Compound, Symmetry, Functional, Aggregate compressional wave velocity VP [km/s], "Speed of sound (shear waves, polycrystal) [km/s]", Debye temperature from elastic constants [K]
Fe2PtMnNi4 intermetallic, No. 123, PBEsol, 5.527, 2.984, 439.6
Ti6Zn2C, Fm-3m, MACE-MPA-0 (machine-learned potential), 5.800, 2.989, 403.7
Al2Ga2AsSb3, No. 5, r2SCAN, 4.724, 2.741, 300.0
BaGe2, I4/mmm, r2SCAN, 3.549, 1.810, 204.1
ZnPo, No. 225, PBEsol, 3.019, 1.460, 167.3
nickel telluride NiTe2, No. 205, r2SCAN, 4.056, 2.158, 256.9
VReFe4, F-43m, PET-OMat-S (machine-learned potential), 5.460, 2.926, 427.4
VGeO4, No. 59, PBEsol, 8.570, 4.703, 734.8
Sc2Fe2Al intermetallic, No. 71, PBEsol, 6.026, 3.040, 406.2
Pt3PdCo4 intermetallic, No. 99, PBEsol, 5.159, 2.776, 393.9
Rb2SeI6, No. 225, vdW-DF-C09, 2.593, 1.364, 133.6
magnesium chromium telluride MgCr5Te8, No. 216, MACE-MPA-0 (machine-learned potential), 3.698, 1.817, 199.8
lanthanum indium nitride La6In2N, No. 225, PET-OMat-S (machine-learned potential), 3.151, 1.712, 182.5
Nb2FeIr3 intermetallic, No. 65, PBEsol, 5.604, 3.058, 417.4
hafnium aluminum gallium nitride Hf6AlGaN, No. 216, PET-OMat-S (machine-learned potential), 4.101, 2.047, 258.2
antiperovskite SnSr3O, No. 221, PBEsol, 4.492, 2.790, 307.0